According to r2SCAN meta-GGA, a defect pair of a scandium substitutional on gallium and a lithium substitutional on gallium in GaN (charge -2, Cs symmetry, local vibrational mode: the 9th highest of 9, in a phonon gap) (remark: its lab check passed, but had no case like this) has a harmonic frequency shift on replacing the defect's ⁷Li with ⁶Li of 9.7 cm⁻¹ and an isotopic shift in harmonic frequency on replacing ¹⁴N with ¹⁵N at a site 2.05 Å from the defect's Li of -3.6 cm⁻¹.
At the r2SCAN meta-GGA level, Mg on Ga's site next to interstitial H in zinc-blende GaAs (F-43m) (charge 0, Cs symmetry, local vibrational mode: the 3rd highest of 5, shared by the defect's Mg and H) (remark: the cell may be too small) shows a change in harmonic wavenumber upon deuteration at the defect's H site of -15.7 cm⁻¹, a ν(H)/ν(D) (harmonic, H → D at the defect) of 1.041 and a ²⁴Mg → ²⁶Mg isotope shift of the harmonic frequency (defect Mg atom substituted) of -7.5 cm⁻¹.